hydroxylated monoclinic HfO2(-111), with 2.3 terminal OH, 2.3 bridging OH and 2.3 H2O per nm², surface Hf atom (bonded to 6 O, and to N of the adsorbate; 1.9 Å below the adsorbate-free surface's top heavy atom) beside the adsorbed product of the step O-H* + SiH(NMe2)3 → O-SiH(NMe2)2* + HNMe2, coverage 0.76 per nm² by PBEsol ΔSCF on r²SCAN+rVV10 geometries (remark: its lab check passed, but had no case like this; its calibration, in a metal, may not carry over; the product may have lower forms; less sure for a transition metal in a compound) -> core-level Hf 4f7/2 binding energy (from the vacuum level of the adsorbate-free surface, calibrated to one measured line) 20.66 eV